Computed values

With r2SCAN+rVV10//rev-vdW-DF2, we obtain for COH* → CO* + H* on Mo(110) (remark: the same calculation in rev-vdW-DF2 missed its lab check) an activation barrier relative to the adsorbed reactant of 0.94 eV.
Calculations on the reaction Ru(tmm)* → Ru(CH2C(CH)CH2)* + H* on Ru(0001) (tmm: trimethylenemethane) with optB88-vdW//rev-vdW-DF2 (remark: the same calculation in rev-vdW-DF2 missed its lab check) yield an activation barrier relative to the adsorbed reactant of 0.43 eV.